Calculated properties

According to PBEsol, PdRhIn2 in Fm-3m, no. 225 has a DOS within ~0.2 eV of EF of 0.535 states/eV per atom, a mean Fermi speed of 6.518 10⁵ m/s, an intraband plasma frequency ωp (isotropic average) of 6.518 eV and a mean ρ0 × λ over crystal directions of 8.808 10⁻¹⁶ Ω m². According to HSE06, V3Si2 in P4/mbm, no. 127 has a DOS within ~0.2 eV of EF of 0.532 states/eV per atom. According to r²SCAN, In6NP4As in R3, no. 146 (+2% biaxial (0001) strain at constant perpendicular cell length) (remark: without LO-TO splitting) has a highest phonon wavenumber at q = 0 (without LO–TO splitting) of 429 1/cm. At the r²SCAN level, Be3Hg2ZnS6 in P3m1, no. 156 ((0001) in-plane biaxial strain of -1.2%) shows an a-axis length of 3.647 angstrom, a lattice constant c of 19.14 angstrom, a mass density of 5.167 g cm⁻³, a ⟨dNN⟩ of 2.209 angstrom, a distance from mercury to the closest atom in its first coordination shell of 2.439 angstrom and a maximum first-shell Hg–neighbour separation r_max of 2.522 angstrom. According to TM, Zr3Sc3Ru2Pd4 in I4/mmm, no. 139 ((110) in-plane biaxial strain of -1.6%) has a calculated Eg of 0.00 eV. According to r²SCAN, MgCd4SeTe4 in Imm2, no. 44 has a hole effective mass mh* harmonically averaged over directions of 0.277 m_e. At the PBEsol level, VMo5Ge2 in P-4m2, no. 115 shows a room-temperature resistivity of 20.4 μΩ·cm. At the PBEsol level, ZnPbHg2SeTe3 in Pmm2, no. 25 shows a ΔHf of -0.18 eV per atom.